{"compound": "PbGe₃O₈", "space_group": "Cmmm", "method": "PBEsol", "ΔHf [eV/atom]": -1.47}
{"compound": "MgCdSe2", "space_group": "Cm", "method": "r²SCAN-L", "ΔHf [eV/atom]": -1.05}
{"compound": "VHfCa₂Sb₄", "space_group": "P2/m", "method": "PBEsol", "ΔHf [eV/atom]": -0.54}
{"compound": "BeMgSi₂As₄", "space_group": "I4̄", "method": "PBEsol", "ΔHf [eV/atom]": -0.20}
{"compound": "Al₂NP", "space_group": "P4̄m2", "method": "PBEsol", "ΔHf [eV/atom]": -0.74}
{"compound": "CaSiPAs", "space_group": "I2₁2₁2₁", "method": "r²SCAN", "ΔHf [eV/atom]": -0.74}
{"compound": "V3Mo2Pd", "space_group": "P4/mmm", "method": "HSE06", "remark": "doubtful: it includes the strain energy of another functional's geometry", "ΔHf [eV/atom]": -0.14}
{"compound": "PtRuLa₂Si₆", "space_group": "Amm2", "method": "SOGGA", "ΔHf [eV/atom]": -0.91}
{"compound": "Cu₄WHf", "space_group": "F4̄3m", "method": "LDA", "remark": "doubtful", "ΔHf [eV/atom]": 0.13}
{"compound": "VMo3", "space_group": "Fm-3m", "method": "RPA@r²SCAN", "ΔHf [eV/atom]": -0.10}
{"compound": "Zn₂BaO₃", "space_group": "Immm", "method": "PBEsol+D3", "ΔHf [eV/atom]": -2.05}
{"compound": "Sc5C", "space_group": "R-3m", "method": "PBEsol", "ΔHf [eV/atom]": -0.21}